Computed values

We ran mBEEF on a neutral Nb vacancy in TaNb4Cu4Si4 [I4/m] (26-atom cell) and found that its density of states within about 0.4 eV of the Fermi energy is 0.396 states/eV per atom.

When a substitutional boron impurity at the carbon site (site 3 of 3) in Zr₈C₄O₃ [C2/m] (1 out of 8) is calculated with HSE06, the density of states within about 0.4 eV of the Fermi energy is 0.251 states/eV per atom.

When Na₂K [P6₃/mmc] is calculated with PBEsol, the density of states within about 0.4 eV of the Fermi energy is 0.562 states/eV per atom.

We ran rMS-RPBEl on Mg3Ag12Al [P4/mmm] and found that its density of states within about 0.4 eV of the Fermi energy is 0.296 states/eV per atom.